First-principles data

With DFT-HSE06, we obtain for ZnSiAs2 (100) covered by AlAs (100), fit 4 (remark: not checked against measurements) a valence band offset of the film with respect to the substrate of -0.35 eV and a conduction band offset of the film with respect to the substrate of -0.06 eV.
With r²SCAN+rVV10 with HSE06 band edges, we obtain for InGaN2 (100) [wurtzite (11-20)] covered by B6P (01-12) a valence band offset of the film with respect to the substrate of 0.35 eV and a conduction band offset of the film with respect to the substrate of 1.96 eV.
Calculations on F-43m AlAs(110) on Ibam SiSe2(010) with r²SCAN+rVV10 with HSE06 band edges yield a valence band offset of the film with respect to the substrate of 0.53 eV and a conduction band offset of the film with respect to the substrate of -0.14 eV.
With DFT-HSE06, we obtain for InAs (110) covered by AlInAs2 (100) [zincblende (110)] (remark: not checked against measurements) a valence band offset of the film with respect to the substrate of -0.22 eV and a conduction band offset of the film with respect to the substrate of 0.90 eV.
Calculations on hexagonal ZnS (0001)A [4H polytype] covered by GaAs (111)B with r²SCAN+rVV10 with HSE06 band edges yield a valence band offset of the film with respect to the substrate of 1.45 eV and a conduction band offset of the film with respect to the substrate of -0.68 eV.
Calculations on Pnma Ba3GeO(010) on F-43m BN(110) with r²SCAN+rVV10 with HSE06 band edges yield a valence band offset of the film with respect to the substrate of 3.73 eV and a conduction band offset of the film with respect to the substrate of -1.48 eV.
Calculations on Ba2ZnBi2 (010) covered by BP (100) with r²SCAN+rVV10 with HSE06 band edges yield a valence band offset of the film with respect to the substrate of -1.06 eV and a conduction band offset of the film with respect to the substrate of 0.86 eV.
With r²SCAN+rVV10 with HSE06 band edges, we obtain for R-3 MgTiO3(0001) on I4/mmm OsAl2(101) a valence band offset of the film with respect to the substrate of -4.66 eV and a conduction band offset of the film with respect to the substrate of -0.43 eV.